First-principles data

## OH-covered SiO$_2$ (101) surface (α-cristobalite model) with 4.9 (Si-O)3Si-OH groups per nm², etch step (*NH)(*O)2SiF + H2O(g) → (*O)2SiF(OH)···*NH2 (H2O adding across the Si-N back bond; NH in place of one of the site's O neighbours), cell area 1.63 nm²
r2SCAN+rVV10 results
interatomic Si-O distance in the activated complex (bond made by the reaction): 1.89 Å
interatomic N-H distance in the activated complex (bond made by the reaction): 1.26 Å
O-H separation at the saddle point (bond broken in the reaction): 1.25 Å
lower limit of the imaginary vibrational frequency at the transition state: 1098 cm⁻¹